According to BEEF-vdW, Se incorporated on the Po sublattice in Ra2CuPoO6 [Fm-3m] (1 out of 4) has a density of states within about 0.4 eV of the Fermi level of 0.571 states/eV per atom.

At the r2SCAN+rVV10 level, a neutral vacant vanadium site in TaNb2VN4 [P-6m2] (cell size N_atoms = 32) shows a density of states within about 0.4 eV of the Fermi level of 0.290 states/eV per atom, a spin polarisation near the Fermi level of 34.42 %, a net spin moment of the cell of 1.551 μB and a largest spin moment on one atom of 0.538 μB.

At the r2SCAN+D4 level, Sr5Cu3 [Fmmm] shows a density of states within about 0.4 eV of the Fermi level of 0.665 states/eV per atom.

At the r2SCAN level, Hf substituting for La in La2Cu3Ga4Al [P-4m2] (1 in 8) shows a density of states within about 0.4 eV of the Fermi level of 0.403 states/eV per atom.

According to vdW-DF2, PtTe2 [C2/m] has a density of states within about 0.4 eV of the Fermi level of 0.374 states/eV per atom.

According to PBEsol, neutral La on the Ag site in La2RhAgBi4 [P-4m2] (cell size N_atoms = 32) has a density of states within about 0.4 eV of the Fermi level of 0.599 states/eV per atom.

At the HSE06 level, Ca2Zn2Bi3 [P-1] (remark: doubtful: the average over energy may be far from the value at the Fermi level itself, and can even change the other way) shows a density of states within about 0.4 eV of the Fermi level of 0.068 states/eV per atom.

According to HSE06, a neutral vacant Pd site (12-fold site) in CaYPd8B2 [P-31m] (cell size N_atoms = 36) has a density of states within about 0.4 eV of the Fermi level of 0.233 states/eV per atom.

According to PBEsol, neutral W on the Mo site in WMoCuAl5 [P4/mmm] (cell size N_atoms = 32) has a density of states within about 0.4 eV of the Fermi level of 0.183 states/eV per atom.

At the r2SCAN level, a neutral Y vacancy in Mg3Y3CuZnGa [P3] (27-atom cell) shows a density of states within about 0.4 eV of the Fermi level of 0.724 states/eV per atom.

According to r2SCAN+rVV10, Ru substituting for Rh in TiRh3 [P63/mmc] (1 in 18) has a density of states within about 0.4 eV of the Fermi level of 0.812 states/eV per atom.

At the PBEsol+U level, infinite-layer SrCuO2 shows a density of states within about 0.4 eV of the Fermi level of 0.206 states/eV per atom.

At the MN12-SX level, Zr incorporated on the Al sublattice (site 2 of 2) in D022 vanadium trialuminide (16.7% Zr-doped) shows a density of states within about 0.4 eV of the Fermi level of 0.285 states/eV per atom.

According to revTPSS, a neutral Nb-on-Au antisite in NbAu2 [I4/mmm] (27-atom cell) has a density of states within about 0.4 eV of the Fermi level of 0.680 states/eV per atom.

At the HSE06 level, Hf substituting for Zr in Zr2Ir2NiCuAl2 [P-4m2] (12.5% Hf) (remark: doubtful: the cells may differ in a second way, such as a distortion that only some of them made, so their differences needn't come from the stated change) shows a density of states within about 0.4 eV of the Fermi level of 0.469 states/eV per atom.

At the PBEsol level, Mn incorporated on the Ta sublattice in TaCo2Cu [Fm-3m] (1 out of 8) shows a density of states within about 0.4 eV of the Fermi level of 0.672 states/eV per atom, a spin polarisation near the Fermi level of 8.64 %, a net spin moment of the cell of 3.221 μB and a largest spin moment on one atom of 2.753 μB.

According to HSE06, Co incorporated on the Rh sublattice (site 2 of 2) in Ru3Rh [P-6m2] (16.7% Co-doped) has a density of states within about 0.4 eV of the Fermi level of 0.708 states/eV per atom, a spin polarisation near the Fermi level of -0.04 % and a largest spin moment on one atom of 2.295 μB.

According to MS0, As3Se2 [R-3m] has a density of states within about 0.4 eV of the Fermi level of 0.412 states/eV per atom.

At the N12 level, NbCrMo4 [P2/m] shows a density of states within about 0.4 eV of the Fermi level of 0.654 states/eV per atom.

At the HSE06 level, a neutral Ge interstitial in La8Ge5Sn [I-4] (28-atom cell) shows a density of states within about 0.4 eV of the Fermi level of 0.337 states/eV per atom.

At the HSE06 level, Mo3VTe8 [Pmm2] shows a density of states within about 0.4 eV of the Fermi level of 0.226 states/eV per atom, a spin polarisation near the Fermi level of -13.84 % and a largest spin moment on one atom of 1.691 μB.

At the r2SCAN level, Zr incorporated on the Mn sublattice in manganese aluminum [Pm-3m] (1 out of 16) shows a density of states within about 0.4 eV of the Fermi level of 0.505 states/eV per atom, a spin polarisation near the Fermi level of -40.98 % and a largest spin moment on one atom of 3.505 μB.

At the r2SCAN+D3(BJ) level, a neutral vacant Cu site (site 1 of 3) in Ag4Cu3 [R3m] (cell size N_atoms = 28) shows a density of states within about 0.4 eV of the Fermi level of 0.268 states/eV per atom.

According to MS-PBEl, a neutral vacant S site (site 5 of 5) in Mo3ReS5Se3 [Cm] (cell size N_atoms = 24) has a density of states within about 0.4 eV of the Fermi level of 0.362 states/eV per atom.

At the r2SCAN+SOC level, neutral Pt on the Al site (next to 8 Rh) in Rh3PtAl4 [P4/mmm] (cell size N_atoms = 32) shows a density of states within about 0.4 eV of the Fermi level of 0.385 states/eV per atom.

At the r2SCAN level, Ag incorporated on the Pd sublattice (next to 2 Cu, 2 In and 8 Pd) in Pd6CuIn [P4/mmm] (1 out of 24) shows a density of states within about 0.4 eV of the Fermi level of 0.794 states/eV per atom.

According to LDA, Al substituting for In (next to 3 Cu and 7 Ni) in Ni5Cu3In4 [P2/m] (1 in 8) has a density of states within about 0.4 eV of the Fermi level of 0.518 states/eV per atom.

According to optPBE-vdW, Cr incorporated on the Ni sublattice in perovskite LaNiO3 [R-3c] (1 out of 8) has a density of states within about 0.4 eV of the Fermi level of 0.372 states/eV per atom, a spin polarisation near the Fermi level of 25.01 %, a net spin moment of the cell of 4.502 μB and a largest spin moment on one atom of 2.055 μB.

According to LDA, Y substituting for Nb in 2H-NbS2 [P63/mmc] (1 in 8) (remark: doubtful: the cells may differ in a second way, such as a distortion that only some of them made, so their differences needn't come from the stated change) has a density of states within about 0.4 eV of the Fermi level of 0.614 states/eV per atom.

At the SOGGA level, Ca2Pd2Sn3Ge [Cm] shows a density of states within about 0.4 eV of the Fermi level of 0.368 states/eV per atom.

At the r2SCAN level, Mg4Zr4PdAu3In4 [P-43m] (remark: doubtful: the average over energy may be far from the value at the Fermi level itself, and can even change the other way) shows a density of states within about 0.4 eV of the Fermi level of 0.411 states/eV per atom.

According to r2SCAN+SOC, Zn incorporated on the Au sublattice in NaAuGe [Imm2] (1 out of 8) has a density of states within about 0.4 eV of the Fermi level of 0.249 states/eV per atom.